Computed values

When cadmium replacing silicon in sinoite (Si2ON2) is calculated with DFT-HSE06 (remark: this charge state isn't settled), the dNN(Cd–O) at q = +4 is 2.22 Å, the off-center displacement of Cd (charge state +4) is 2.92 Å, the dNN(Cd–O) at q = +2 is 2.08 Å, the off-center displacement of Cd (charge state +2) is 2.12 Å, the dNN(Cd–O) at q = 0 is 1.98 Å and the off-center displacement of Cd (charge state 0) is 0.49 Å.

When cadmium replacing tantalum in B-Ta2O5 is calculated with DD-RSH-CAM, the dNN(Cd–O) at q = +3 is 2.07 Å, the off-center displacement of Cd (charge state +3) is 0.19 Å, the dNN(Cd–O) at q = +2 is 2.10 Å, the off-center displacement of Cd (charge state +2) is 0.36 Å, the dNN(Cd–O) at q = +1 is 2.12 Å and the off-center displacement of Cd (charge state +1) is 0.19 Å.